## Sc5Co4Sn [P4/mmm]
r²SCAN + SOC results
orbital moment of Sn for c-axis magnetisation: -0.002 μ_B
orbital moment per Sn atom (M ∥ a): -0.003 μ_B

## Ra3MnTa2O9 [P-3m1]
r²SCAN + SOC results
μ_orb of Mn (spins ∥ [−0.15 −0.31 1]): 0.003 μ_B

## CeCo9Si4 [I4/mcm]
r²SCAN + SOC results
orbital moment of Si for c-axis magnetisation: -0.003 μ_B
orbital moment per Si atom (M ∥ a): -0.002 μ_B

## Nb4MnPt5 [P4/mmm]
r²SCAN + SOC results
orbital moment of Mn for c-axis magnetisation: 0.023 μ_B
orbital moment per Mn atom (M ∥ a): 0.022 μ_B

## Hf3MnAl3Ge2 [P-62m]
r²SCAN + SOC results
m_orb(Mn) for M ∥ [210]: 0.012 μ_B
orbital moment of Hf for c-axis magnetisation: -0.017 μ_B
orbital moment of Mn for c-axis magnetisation: 0.022 μ_B

## Co4Pt5 [I4/mmm]
r²SCAN + SOC results
orbital moment of Co for c-axis magnetisation: 0.062 μ_B
orbital moment per Co atom (M ∥ a): 0.067 μ_B

## Ni4RhPt4 [I4/mmm]
r²SCAN + SOC results
orbital moment of Ni for c-axis magnetisation: 0.038 μ_B
orbital moment of Rh for c-axis magnetisation: 0.057 μ_B
orbital moment of Pt for c-axis magnetisation: 0.111 μ_B
orbital moment per Ni atom (M ∥ a): 0.016 μ_B
orbital moment per Rh atom (M ∥ a): 0.097 μ_B
orbital moment per Pt atom (M ∥ a): 0.113 μ_B

## TaV3Se8 [P-6m2]
r²SCAN + SOC results
orbital moment of Ta for c-axis magnetisation: -0.035 μ_B
orbital moment per Ta atom (M ∥ a): -0.008 μ_B